At the DFT (r2SCAN) level, a (201)-oriented trinickel boride surface [Pnma] (no spin) shows a work function of 5.05 eV.
At the DFT (r2SCAN) level, the (001) surface of Ni3Pt4Zn [I4/mmm] shows a work function of 4.30 eV.
According to DFT (r2SCAN), a (011)-oriented ScZr2Co surface [Pnma] (no spin) has a work function of 3.36 eV.
According to DFT (r2SCAN), a (10-11)-oriented Ca3Pt2 surface [R-3] has a work function of 2.91 eV.
At the DFT (r2SCAN) level, a (102)-oriented La2PdCu3 surface [Fmmm] shows a work function of 3.17 eV.
According to DFT (PBEsol), a (103)-oriented Ac3P2S surface [Immm] has a work function of 2.63 eV.
At the DFT (r2SCAN) level, a (101)-oriented ScRuB2 surface [Pnma] shows a work function of 2.94 eV.
According to DFT (PBEsol), a (510)-oriented Ti5N2 surface [C2/c] has a work function of 4.09 eV.